First-principles data

Within r2SCAN meta-GGA, trigonal Sr2(SO4)2·H2O (P3121) is found to have an ion-clamped dielectric constant (r²SCAN) of 2.44. tetragonal Al2CaS4 (I-4) was studied in r2SCAN meta-GGA, where its ρ equals 2.28 g cm⁻³, its energy above the lowest-energy combination of other phases equals 49 meV/atom and its crystal binding energy relative to isolated atoms equals 4.60 eV/atom.